HfSiC2 (Pmc2_1) by HSE06 hybrid DFT => calculated E_gap 1.0 eV
TiCrRu5Ir (Amm2), at p = 16 GPa by AM05 => mean atomic volume 13 Å³/atom
ordered Cs0.5Rb0.5HI2 (I422) by DFT-LDA => θD from the mean sound velocity 112.4 K
BaPdTe2 (I-4m2) by DFT (PBEsol) => directionally averaged resistivity–mean free path product 28.86 10⁻¹⁶ Ω m², ρ0λ within the basal plane 26.45 10⁻¹⁶ Ω m², product of resistivity and electron mean free path along the c direction 35.32 10⁻¹⁶ Ω m², polycrystalline Poisson's ratio ν (Hill average) 0.333, aggregate compressional wave velocity VP 3.467 km/s, polycrystalline shear wave velocity 1.736 km/s